First-principles data

* Ga3BN3P(11-20) surface [P3m1, trigonal], 7.9 Å film: vdW-DF2 conduction band minimum below the vacuum level 4.57 eV
* alpha-sodium monouranate(100) surface, 8.5 Å film: HSE06 conduction band minimum below the vacuum level 3.13 eV
* ordered Cs0.5Rb0.5ZnP(11-20) surface [P-3m1, trigonal], 6.1 Å film: LDA conduction band minimum below the vacuum level 2.74 eV
* CdHg2S3 (cadmium mercury sulfide) [I-4m2, tetragonal], (100) surface, 8.3 Å film: optB88-vdW conduction band minimum below the vacuum level 4.75 eV